Computed values

## CHf₂Sn in R-3m, neutral point defect Hfᵢ, periodic cell with 28 atoms
HSEsol results
density of states within about 0.4 eV of the Fermi energy: 0.358 states/eV per atom

## Rb2NbBr4I2 in I4/mmm, neutral I vacancy, 36-atom cell
r2SCAN results
remark: doubtful: a missing or small moment may come from starting with too little spin, or none
density of states within about 0.4 eV of the Fermi energy: 0.821 states/eV per atom

## RhCo4 in P-6m2
HSE06 results
remark: doubtful: the cell isn't fully relaxed
density of states within about 0.4 eV of the Fermi energy: 0.357 states/eV per atom
spin polarization P close to the Fermi level: -28.42 %
maximum site-projected spin moment: 2.313 μB

## AgCaPt₄ in F-43m, neutral point defect V(Pt), periodic cell with 24 atoms
BLYP results
density of states within about 0.4 eV of the Fermi energy: 0.564 states/eV per atom

## Al₃IrPd₂Y₃ in P31m, point defect Au(Pd), substituted fraction x = 1/6
LDA results
remark: doubtful: the average over energy may be far from the value at the Fermi level itself, and can even change the other way
density of states within about 0.4 eV of the Fermi energy: 0.708 states/eV per atom

## Y6As2PTe3 in P-1
PBEsol results
density of states within about 0.4 eV of the Fermi energy: 0.341 states/eV per atom

## Zr2AuZn in I4/mmm, Mg substituting for Zn, 1 in 8
PBEsol results
density of states within about 0.4 eV of the Fermi energy: 0.922 states/eV per atom

## Ir₂Nb₃Ti₃ in Pmm2
HSE12s results
density of states within about 0.4 eV of the Fermi energy: 0.688 states/eV per atom

## Al₂AsGaN₂ in P1, neutral point defect V(Al) (next to 1 N), periodic cell with 24 atoms
MS-PBEl results
density of states within about 0.4 eV of the Fermi energy: 0.169 states/eV per atom

## Al₃Co₃NbTa in P4mm, point defect Au(Co) (next to 4 Al, 4 Co and 4 Ta), substituted fraction x = 1/12
r2SCAN+rVV10 results
density of states within about 0.4 eV of the Fermi energy: 0.587 states/eV per atom
spin polarization P close to the Fermi level: -8.50 %
net spin magnetic moment per cell: 12.77 μB
maximum site-projected spin moment: 1.563 μB

## ordered Ga₀.₄Al₀.₆ in R-3m
LDA results
density of states within about 0.4 eV of the Fermi energy: 0.363 states/eV per atom

## Be₁₂Fe in I4/mmm
r2SCAN+rVV10 results
density of states within about 0.4 eV of the Fermi energy: 0.195 states/eV per atom

## NaPd3Si2 in Imm2, neutral Si vacancy (site 2 of 2), 36-atom cell
HSE06 results
density of states within about 0.4 eV of the Fermi energy: 0.224 states/eV per atom

## BCaCo₂P in I4mm, point defect Mn(Co), substituted fraction x = 1/10
HSE06 results
density of states within about 0.4 eV of the Fermi energy: 0.261 states/eV per atom

## FeIrTi₂ in Fm-3m
r2SCAN results
density of states within about 0.4 eV of the Fermi energy: 0.513 states/eV per atom
spin polarization P close to the Fermi level: 38.13 %
maximum site-projected spin moment: 1.948 μB

## LaAu4Ga3 in P4/mmm, neutral Au-on-Ga antisite (8-fold site), 32-atom cell
r2SCAN results
density of states within about 0.4 eV of the Fermi energy: 0.422 states/eV per atom

## HfZrCGe in P-6m2, neutral Zr vacancy, 32-atom cell
TM results
density of states within about 0.4 eV of the Fermi energy: 0.313 states/eV per atom

## SnGe3 in R-3m, Si substituting for Sn, 1 in 8
BEEF-vdW results
density of states within about 0.4 eV of the Fermi energy: 0.068 states/eV per atom

## Ag₇AuCuSn₂ in Cm
HSE06 results
density of states within about 0.4 eV of the Fermi energy: 0.247 states/eV per atom

## C₅Hf₂Nb₂Ti in R-3m, point defect Zr(Hf), x_Zr = 25%
LDA results
density of states within about 0.4 eV of the Fermi energy: 0.266 states/eV per atom

## Ag2AlTe3 in Cc, Sb substituting for Te (site 3 of 3), 1 in 18
r2SCAN results
remark: doubtful: the cells may differ in a second way, such as a distortion that only some of them made, so their differences needn't come from the stated change
density of states within about 0.4 eV of the Fermi energy: 0.285 states/eV per atom

## TaTi₅ in P-62m
HISS results
density of states within about 0.4 eV of the Fermi energy: 0.891 states/eV per atom

## AsRu₅Ta₂ in Pbam
LDA results
density of states within about 0.4 eV of the Fermi energy: 0.510 states/eV per atom

## 1T-tungsten diselenide
LDA+SOC results
density of states within about 0.4 eV of the Fermi energy: 0.458 states/eV per atom